At the HSE level, trigonal CsRbHfF6 (space group P-31c, trigonal) shows a calculated band gap E_g of 8.8 eV.

At the HSE level, CsUO3F (space group P21/m) shows a calculated lowest direct bandgap of 4.07 eV, a calculated band gap including spin-orbit coupling of 3.52 eV and a calculated spin-orbit-corrected direct band-gap energy of 3.60 eV.

According to r2SCAN+rVV10, monoclinic Cs8In2O7 (space group P21/c, monoclinic) has an energy offset between the first and second valence bands of 0.00 eV.

According to r²SCAN, rhombohedral WB2 (space group R-3m, rhombohedral) has a stiffness matrix element C11 of 580 GPa, a stiffness matrix element C12 of 176 GPa, a stiffness matrix element C13 of 122 GPa, a stiffness matrix element C33 of 943 GPa, a stiffness matrix element C44 of 298 GPa and a stiffness matrix element C14 of 60.1 GPa.

According to r2SCAN+U+rVV10, monoclinic Na2NiCl5 (space group P21/m, monoclinic) has an average spin moment per Ni atom including induced moments of 1 Bohr magnetons.

According to r²SCAN, monoclinic CaCu3Ga2Ru2O12 (space group C2/m, monoclinic) has a m_e* along a of 0.21 m₀, a m_e*[010] of 1.8 m₀ and an out-of-plane (⊥ ab) electron effective mass m* of 21 m₀.

At the r²SCAN level, hexagonal Ca2PdIn3 (space group P63/mmc, hexagonal) shows a ħω_p of 4.02 eV, an rms Fermi velocity ⟨v_F²⟩^(1/2) of 6.31 ×10⁵ m/s, a ρλ of 20.4 ×10⁻¹⁶ Ω m², a minimum unscreened plasma frequency of 3.64 eV, a maximum plasma frequency of 4.20 eV and a best-axis ρλ of 20.1 ×10⁻¹⁶ Ω m².

According to r²SCAN, rhombohedral Ti3Nb3Pt2 (space group R32, rhombohedral) has a minimum titanium–niobium bond distance d_min of 2.55 Å and a minimum titanium–platinum bond distance d_min of 2.82 Å.

According to r²SCAN, tetragonal Mg4Pd5Cu (space group P4/mmm, tetragonal) has a ρ × λ (worst axis) of 24.0 ×10⁻¹⁶ Ω m².

At the r2SCAN shifted to the HSE06 gap level, monoclinic CdScO(AsO4) (space group C2/c, monoclinic) shows a lowest photon energy with direct absorption coefficient α_dir ≥ 1 μm⁻¹ of 3.97 eV, a calculated absorption onset energy minus bandgap of 0.17 eV, a lowest photon energy with direct absorption coefficient α_dir ≥ 10 μm⁻¹ of 5.73 eV, a direct absorption coefficient at 589 nm of 0.00 per μm and an ideal solar cell efficiency for a 0.5 μm thick absorber with direct absorption only of 0.1 %.

At the r²SCAN level, tetragonal Sc2HfZnN (space group P4/mmm, tetragonal) shows a volume per atom of 17 Å^3/atom.

At the r2SCAN + spin-orbit coupling level, trigonal RaSr2Sb2 (space group P-3m1, trigonal) shows a r2SCAN band gap with spin-orbit coupling of 1.55 eV.

According to r²SCAN, cubic MoFe2 (space group Fd-3m, cubic) has a magnetic polarization J of 1.59 T and a spin polarization P at the Fermi energy of 31 %.

According to r2SCAN+rVV10, the 99Ru Mössbauer spectrum of monoclinic RuBr3F (space group P2/c, monoclinic) has a δ_IS (Ru, rel. to Ru metal) of -0.57 mm/s, a nuclear quadrupole coupling constant of ruthenium of -1.09 mm/s, a V_zz at the Ru nucleus of -14.1 ×10²¹ V/m² and a ruthenium electric field gradient (EFG) asymmetry parameter of 0.02.

At the r2SCAN+rVV10 level, monoclinic PdIr3Se8 (space group C2/m, monoclinic) shows a number of electrons in occupied 4d states per Pd atom of 8.8, an E_F-referenced center of mass of the occupied Pd 4d partial DOS of -3.68 eV, a number of electrons in occupied 5d states per Ir atom of 7.6, an E_F-referenced center of mass of the occupied Ir 5d partial DOS of -2.73 eV, a number of electrons in occupied 4p states per Se atom of 4.2 and an E_F-referenced center of mass of the occupied Se 4p partial DOS of -3.52 eV.

According to r²SCAN, tetragonal Sr3In2O5F2 (space group I4/mmm, tetragonal) has a K/G of 3.11, a longitudinal wave velocity of 5.37 km/s, a transverse sound velocity of 2.55 km/s, a v_m of 2.87 km/s, a θ_D of 343 K and a minimal lattice thermal conductivity (k_min) of 0.94 W/mK.

According to r²SCAN, orthorhombic Cr3Rh3Ir2 (space group Immm, orthorhombic) has an imaginary dielectric function ε_2 (interband only) at 3 eV of 27 and an imaginary dielectric function ε_2 (interband only) at 5 eV of 6.8.

At the r2SCAN+rVV10 level, monoclinic Y6Si2SbTe3 (space group C2/m, monoclinic) shows a V_zz at the Si nucleus of 0.33 ×10²¹ V/m², a silicon electric field gradient (EFG) asymmetry parameter of 0.70, a V_zz at the Sb nucleus of 1.49 ×10²¹ V/m², an antimony electric field gradient (EFG) asymmetry parameter of 0.86, an abs(C_Q) for Sb of 19.5 MHz and a highest pure quadrupole resonance frequency of antimony of 5.29 MHz.

According to r²SCAN, cubic TiFeRhGa (space group F-43m, cubic) has a stiffness matrix element C11 of 319 GPa, a stiffness matrix element C12 of 116 GPa and a stiffness matrix element C44 of 123 GPa.

According to HSE, LiSrSb (space group Pnma) has a calculated band gap E_g of 1.2 eV.

At the r²SCAN level, trigonal RaIr2O6 (space group P-31m, trigonal) shows a magnitude of the Ir spin magnetic moment with spin-orbit coupling of 0.00 Bohr magnetons.

According to r2SCAN+rVV10, Cu3(TeO3)2I2 (space group C2/m) has a calculated band gap E_g of 0.8 eV.

According to r2SCAN+U+rVV10, monoclinic MnGeO2Br (space group P21/m, monoclinic) has a distance to the convex hull of 283 meV/atom and a density of 4.79 g/cm³.

At the r2SCAN+U level, monoclinic CaFeZrNbO7 (space group C2/c, monoclinic) shows a splitting between the top valence band and the next same-spin band of 0.03 eV.

At the r²SCAN level, orthorhombic SrLaCu4 (space group Pmmm, orthorhombic) shows a spectral position of the reflectivity minimum of 540 nm and a reflectivity at the bottom of the spectral dip of 46 %.

According to r²SCAN, tetragonal Pt3Ga (space group I4/mcm, tetragonal) has an absorption cross section per unit volume of a small sphere in water from 400 to 700 nm of 11 μm²/μm³ and an absorption cross section per unit volume of a small sphere in water from 700 to 1350 nm of 4.5 μm²/μm³.

According to r²SCAN, hexagonal Rb2PdF6 (space group P63mc, hexagonal) has an average Bader volume per Rb atom of 24.3 Å³, an average Bader volume per Pd atom of 10.2 Å³ and an average Bader volume per F atom of 15.0 Å³.

According to r²SCAN, tetragonal ZnGaSn2 (space group P4/mmm, tetragonal) has a number of electrons in occupied 3d states per Zn atom of 10, an E_F-referenced center of mass of the occupied Zn 3d partial DOS of -7.51 eV, a number of electrons in occupied 4s states per Ga atom of 1.5, an E_F-referenced center of mass of the occupied Ga 4s partial DOS of -5.25 eV, a number of electrons in occupied 4p states per Ga atom of 1.9 and an E_F-referenced center of mass of the occupied Ga 4p partial DOS of -4.36 eV.

According to r2SCAN+U, AgMgNiCl6 (space group C2/c) has a magnetic polarization J of 0.060 T and a spin polarization P at the Fermi energy of 96 %.

At the r²SCAN level, NdAuGe (space group P63mc) shows a lightness in the CIE L*a*b* color space of 78, an a* of 3, a CIELAB b* (+ yellow, − blue) of 11 and a C*_ab of 12.

According to r2SCAN+rVV10, rhombohedral Sn3PS4Cl3 (space group R3, rhombohedral) has a number of electrons in occupied 5s states per Sn atom of 1.9, a mean energy of the filled tin 5s states measured from the valence band edge of -4.80 eV, a number of electrons in occupied 5p states per Sn atom of 1.5, a number of electrons in occupied 3p states per P atom of 2.8, a number of electrons in occupied 3p states per S atom of 4.5 and a mean energy of the filled sulfur 3p states measured from the valence band edge of -2.58 eV.

According to r²SCAN, rhombohedral Y4Rh2Au (space group R-3m, rhombohedral) has a stiffness matrix element C11 of 123 GPa, a stiffness matrix element C12 of 69.5 GPa, a stiffness matrix element C13 of 71.1 GPa, a stiffness matrix element C33 of 114 GPa, a stiffness matrix element C44 of 44.2 GPa and a stiffness matrix element C14 of 14.0 GPa.